{"compound": "subsurface interstitial O under the Si-terminated ZrSi2(021) surface", "system": "axes c < a < b, the most weakly bound atom of an adsorbed layer of 9.8 O atoms/nm² (6 per cell), with the others left on the surface, most stable site up to 2.58 Å deep", "method": "BEEF-vdW on rescaled rev-vdW-DF2 geometries", "remark": "the same calculation in rev-vdW-DF2 missed its lab check on pure metals; metastable, as a structure with a displaced host atom lies lower", "ΔE vs. O(ads) [eV]": 0.55}
{"compound": "O absorbed interstitially below the TiN(100) surface", "system": "9.8 O/nm² adlayer (7 per cell), weakest-bound atom placed in its most stable position 2.15 to 4.3 Å beneath the surface, all others adsorbed", "method": "BEEF-vdW on rescaled rev-vdW-DF2 geometries", "remark": "the same calculation in rev-vdW-DF2 missed its lab check on pure metals; metastable, as a structure with a displaced host atom lies over 1 eV lower; reference state: metastable, as a structure with a displaced host atom lies over 1 eV lower", "ΔE vs. O(ads) [eV]": 3.15}
{"compound": "interstitial oxygen beneath the stepped Rh(211) surface", "system": "9.9 O/nm² adlayer (7 per cell), weakest-bound atom placed in its most stable position at most 2.15 Å beneath the surface, all others adsorbed", "method": "BEEF-vdW on rescaled rev-vdW-DF2 geometries", "remark": "the same calculation in rev-vdW-DF2 missed its lab check on pure metals; metastable, as a structure with another adatom moved lies lower", "ΔE vs. O(ads) [eV]": 1.17}
{"compound": "O incorporated interstitially just under the mixed Co–Si termination of CoSi2(110)", "system": "4.9 O/nm² adlayer (4 per cell), weakest-bound atom placed in its most stable position 2.15 to 4.3 Å beneath the surface, all others adsorbed", "method": "r2SCAN+rVV10 on rescaled rev-vdW-DF2 geometries", "remark": "the same calculation in rev-vdW-DF2 missed its lab check on pure metals", "ΔE vs. O(ads) [eV]": 2.33}
{"compound": "O incorporated interstitially just under the mixed Si–Ti termination of TiSi(210)", "system": "axes b < c < a, the most weakly bound atom of an adsorbed layer of 5.1 O atoms/nm² (5 per cell), with the others left on the surface, most stable site 2.15 to 4.3 Å deep", "method": "rev-vdW-DF2", "remark": "this method missed its lab check on pure metals", "ΔE vs. O(ads) [eV]": 1.87}